Simulation summary

A neutral carbon-on-boron antisite defect in LiB2C4 (Cmmm, orthorhombic) (28-atom supercell, referenced to the pure elements) was studied in DFT (PBE), where its defect formation enthalpy ΔH_f equals -1.43 eV.

Within HSE06@PBE, a sheet of tungsten(IV) sulfide is found to have a CBM depth below vacuum of 3.52 eV.

the Ag3Sn (100) surface (Pmmn, orthorhombic) (t_film = 9.6 Å) was studied in PW91, where its electronic DOS in a window of about ±0.2 eV centered on the Fermi energy equals 0.275 states/eV per atom.

Within DFT (PBE), Au3AgIn (P3m1, trigonal) is found to have an E_f of -0.07 eV per atom.

the diamond cubic elemental silicon (001) surface (d_slab = 13.7 Å, hydrogen termination) was studied in DFT (PBE), where its CBM depth below vacuum equals 3.90 eV.

the MgZnSe2 (11-20) surface (R3m, rhombohedral) (t_film = 10.2 Å) was studied in DFT-LDA, where its computed smallest direct gap equals 2.012 eV.

Within DFT (PBEsol), the chromium(III) tantalate (110) surface (I4_1md, tetragonal) (t_film = 9.3 Å) is found to have an E_surf of 1.33 J/m2.

HfTiSi2Ge2 (P2, monoclinic) was studied in DFT (r2SCAN), where its mean atomic volume equals 15.9 Å³ per atom.

Silicon substituting for gallium (site 1 of 5) in InGa5N6 (P3m1, trigonal) (substitution level 1/15) was studied in DFT (r2SCAN), where its substitution energy equals 0.00 eV.

the Al2GaAs3 (11-20) surface (P3m1, trigonal) (t_film = 4.0 Å) was studied in DFT (PBE) (remark: doubtful: it includes the strain energy of another functional's geometry), where its E_surf equals 0.53 J/m2.

The (100) surface of Sr3Hg2 (P4/mbm) (9.1 Å film) was studied in r2SCAN+SOC, where its vacuum work function equals 2.79 eV.

the TiPdSi2 (100) surface (Pmn2_1, orthorhombic) (t_film = 7.8 Å) was studied in DFT (PBE), where its vacuum work function equals 4.52 eV.

Ta3Nb2VN6 (P-6, hexagonal) was studied in DFT (PBE), where its mass per unit volume equals 10.67 g cm⁻³, its average nearest-neighbour interatomic distance equals 2.074 Å, its unit-cell parameter a equals 5.191 Å, its unit-cell parameter c equals 5.758 Å, its mean Nb–neighbor distance (6 nearest neighbors) equals 2.152 Å and its mean V–neighbor distance (6 nearest neighbors) equals 2.130 Å.

Within PBE+D3, Pb substituting for Li in LiB4Ge (Pmmm) (1 in 4) (remark: doubtful: it includes the strain energy of another functional's geometry) is found to have a substitution energy of 2.32 eV.

Within rev-vdW-DF2, a sheet of boron monoarsenide (P-6m2, hexagonal) (3 ML) is found to have a cleaving energy of 0.31 J/m2.

Bi2Sb2SeTe5 (R3m, rhombohedral) was studied in DFT-LDA (remark: doubtful: it includes the strain energy of another functional's geometry), where its E_f equals -0.19 eV per atom.

Within DFT (r2SCAN), Co substituting for Ru in ThRu2 (I41/amd) (under +1% of biaxial strain in the (001) plane, 1 in 16) is found to have an electronic DOS in a window of about ±0.4 eV centered on the Fermi energy of 0.991 states/eV per atom, a degree of spin polarisation around E_F of -7.29 %, a net spin magnetization integrated over the cell of 5.564 Bohr magnetons and a highest spin moment of any atom of 1.688 Bohr magnetons.

Hf2ZrS6 (C2/m, monoclinic) was studied in HSE06@PBE, where its computed band gap E_g equals 1.71 eV.

SnPtS2Se2 (Pm) was studied in DFT-LDA (remark: doubtful: the gap is so narrow that the bands may be crossed or inverted), where its computed band gap E_g equals 0.14 eV.

A sheet of Ge2NCl (Pmn21) (2 layers) was studied in rev-vdW-DF2, where its cleaving energy equals 0.29 J/m2.

the Al3NPAs (010) surface (Imm2, orthorhombic) (t_film = 7.4 Å) was studied in DFT (r2SCAN), where its E_vac − E_VBM equals 4.90 eV.

CsRbH2 (R-3m, rhombohedral) was studied in WC, where its computed band gap E_g equals 2.40 eV.

the In3PAs2 (11-20) surface (P3m1, trigonal) (t_film = 4.3 Å) was studied in PET-MAD-S 1.6 (machine-learned potential), where its E_surf equals 0.51 J/m2.

Within PBE+D3, the ilmenite cadmium metastannate (0001) surface (t_film = 20.0 Å) (remark: doubtful: it includes the strain energy of another functional's geometry) is found to have an E_surf of 0.88 J/m2.